DFT results

[HSE06 hybrid DFT] AlLi2NaF6 (R3, rhombohedral): calculated minimum direct band gap = 10.34 eV, calculated band gap with SOC = 10.21 eV
[HSE06 hybrid DFT] C5H6AgNO3 (P21, monoclinic): calculated minimum direct band gap = 4.92 eV, calculated band gap with SOC = 4.84 eV
[HSE06 hybrid DFT] MnTlICl2 (P21/m, monoclinic): calculated minimum direct band gap = 4.23 eV, calculated band gap with SOC = 3.75 eV
[r²SCAN+U] FrNiAlF6 (Imma): calculated minimum direct band gap = 5.19 eV, calculated band gap with SOC = 5.12 eV
[HSE06 hybrid DFT] Na2Co(H2P2O7)2·4H2O (P21/m, monoclinic): calculated minimum direct band gap = 5.15 eV
[HSE06 hybrid DFT] CuPbCs2F6 (Fm-3m, cubic): calculated minimum direct band gap = 3.33 eV, calculated band gap with SOC = 3.10 eV
[HSE06 hybrid DFT] MnMg4Se5 (C2/m, monoclinic): calculated minimum direct band gap = 2.41 eV
[r2SCAN meta-GGA] AgGa2O6As (C2/c, monoclinic): calculated minimum direct band gap = 1.86 eV
[r²SCAN+U] CoRbSbF6 (P3, trigonal): calculated minimum direct band gap = 3.81 eV, calculated band gap with SOC = 3.71 eV
[HSE06 hybrid DFT] MnBiRbI6 (P312, trigonal): calculated minimum direct band gap = 3.46 eV, calculated band gap with SOC = 2.42 eV
[HSE06 hybrid DFT] aluminum metaphosphate (AlP3O9) (Cc, monoclinic): calculated minimum direct band gap = 8.04 eV, calculated band gap with SOC = 7.86 eV
[HSE06 hybrid DFT] Zn3CdTe4 (P-43m, cubic): calculated minimum direct band gap = 2.04 eV, calculated band gap with SOC = 1.74 eV, calculated smallest direct gap including spin–orbit coupling (SOC) = 1.74 eV
[HSE06 hybrid DFT] AgGeCl3 (R3c, rhombohedral): calculated minimum direct band gap = 4.11 eV, calculated band gap with SOC = 3.97 eV
[HSE06 hybrid DFT] MnCaGe2O6 (C2/c, monoclinic): calculated minimum direct band gap = 3.19 eV
[HSE06 hybrid DFT] Zn2HgK2Se4 (C2/m, monoclinic): calculated minimum direct band gap = 1.49 eV, calculated band gap with SOC = 1.48 eV, calculated smallest direct gap including spin–orbit coupling (SOC) = 1.48 eV
[r2SCAN meta-GGA] KHgO3C3N3 (Pnma, orthorhombic): calculated minimum direct band gap = 3.83 eV, calculated band gap with SOC = 3.72 eV
[r²SCAN+rVV10] selenium disulfide (SeS2) (C2, monoclinic): calculated minimum direct band gap = 1.63 eV
[HSE06 hybrid DFT] Ca3Rb2Br8 (C2/m, monoclinic): calculated minimum direct band gap = 5.87 eV, calculated band gap with SOC = 5.72 eV
[HSE06 hybrid DFT] C8H4N2O2 (P21/c, monoclinic): calculated minimum direct band gap = 4.00 eV, calculated band gap with SOC = 3.96 eV
[HSE06 hybrid DFT] FeKSeS (C2, monoclinic): calculated minimum direct band gap = 2.36 eV
[r2SCAN meta-GGA] Ca2B8O15 (P-1, triclinic): calculated minimum direct band gap = 1.87 eV
[HSE06 hybrid DFT] HgTl2Br2Cl2 (C2/m, monoclinic): calculated minimum direct band gap = 2.55 eV, calculated band gap with SOC = 2.45 eV, calculated smallest direct gap including spin–orbit coupling (SOC) = 2.48 eV
[HSE06 hybrid DFT] VNiBr6 (P-31m, trigonal): calculated minimum direct band gap = 1.65 eV
[HSE06 hybrid DFT] PaBrCl3 (C2/m, monoclinic): calculated minimum direct band gap = 3.06 eV
[HSE06 hybrid DFT] SrCaSe2 (P4/mmm): calculated minimum direct band gap = 3.02 eV, calculated band gap with SOC = 2.87 eV, calculated smallest direct gap including spin–orbit coupling (SOC) = 2.87 eV
[HSE06 hybrid DFT] C3H4N2O2 (C2/c, monoclinic): calculated minimum direct band gap = 5.56 eV, calculated band gap with SOC = 5.56 eV
[HSE06 hybrid DFT] CoMg3Cl8 (R-3m, rhombohedral): calculated minimum direct band gap = 4.41 eV
[r2SCAN meta-GGA] ReAc6O12 (R-3, rhombohedral): calculated minimum direct band gap = 0.45 eV, calculated band gap with SOC = 0.31 eV
[HSE06 hybrid DFT] MnK2Cl4F2 (C2/m, monoclinic): calculated minimum direct band gap = 2.27 eV
[HSE06 hybrid DFT] Sr2Sb2S5 (P21/c): calculated minimum direct band gap = 2.63 eV, calculated band gap with SOC = 2.57 eV, calculated smallest direct gap including spin–orbit coupling (SOC) = 2.60 eV
[HSE06 hybrid DFT] orthoferrite SmFeO3 (remark: 4f levels left out): calculated minimum direct band gap = 3.63 eV; vs measured: optical gap = 2.06 eV
[r²SCAN+rVV10] ReTlNa2Cl8 (P2/m, monoclinic): calculated minimum direct band gap = 0.31 eV, calculated band gap with SOC = 0.29 eV